Fe2Ga5N7 (Imm2), (071) surface by r2SCAN (remark: may be polar) -> surface energy 2.16 J/m2
Ru4Si3 (Pnma), (001) surface by r2SCAN -> surface energy 2.38 J/m2
hexagonal Pt3U(10-13) by PBEsol -> surface energy 1.77 J/m2
CaZn4Se5 (P213), (210) surface by r²SCAN+rVV10 -> surface energy 0.60 J/m2
Ca2NiSi3(012) (Fddd, no. 70), nonmagnetic calculation by r2SCAN -> surface energy 1.21 J/m2
orthorhombic lanthanum lutetium oxide(210) by r2SCAN -> surface energy 1.39 J/m2
Co2Nb2NiSi3Ti(100) (P21/c, no. 14), nonmagnetic calculation by r2SCAN -> surface energy 2.68 J/m2
Cs3W2Si2N8 (Pmm2), (201) surface by r2SCAN (remark: perhaps lowered by a distortion) -> surface energy 0.87 J/m2
Mg7O40RhSn15Tl(120) (P1, no. 1) by r2SCAN -> surface energy 0.91 J/m2
ZnBeTeSe (R3m), (11-20) surface by r²SCAN+rVV10 -> surface energy 0.55 J/m2
As4Ge3Nb6Ni16(10-11) (R-3m, no. 166), nonmagnetic calculation by r2SCAN -> surface energy 1.71 J/m2
θ-dinickel silicide(0001), nonmagnetic calculation by r2SCAN -> surface energy 1.93 J/m2
Ba24I30RhSb5(20-1) (C2/m, no. 12) by r2SCAN -> surface energy 0.17 J/m2
BaCaFLaO4Zn(011) (Fmmm, no. 69) by r2SCAN -> surface energy 0.90 J/m2
Ti4Be2C5 (P-3m1), (0001) surface by r2SCAN -> surface energy 1.88 J/m2
Ru3Th4(211) (I-43d, no. 220) by r2SCAN -> surface energy 1.25 J/m2